DFT results

Crystal & Space group & Theory & K0 [GPa] \\
\hline
rhombohedral Sc7ZrO4 & R3m & PBEsol & 113 \\
monoclinic Ag2SiO3 & P21/c & r2SCAN & 63 \\
trigonal MnV5Cl12 & P-3m1 & r2SCAN+U+rVV10 & 25 \\
orthorhombic MgPtSi & Pnma & r2SCAN & 132 \\
triclinic C10H17 & P-1 & r2SCAN+rVV10 & 30 \\
monoclinic Tl5VO5 & P21 & r2SCAN+rVV10 & 25 \\
KNa3Li2AlAs3 & P-1 & r2SCAN & 24 \\
Cu3Al & I4/mmm & PBEsol & 153 \\
rhombohedral CaPb4Se5 & R-3m & r2SCAN+rVV10 & 54 \\
hexagonal Al4AsP3 & P63mc & r2SCAN+rVV10 & 88 \\
TiW4Si3 & I4/mcm & r2SCAN & 254 \\
CuFeSe2 & P-42m & r2SCAN & 36 \\
trigonal Ag2Al7 & P-31m & r2SCAN & 96 \\
hexagonal SrErAl3SiO3N4 & P63mc & r2SCAN & 169 \\
MgSc3N3 & I-43m & r2SCAN & 143 \\
orthorhombic NbOF3 & P212121 & r2SCAN & 35 \\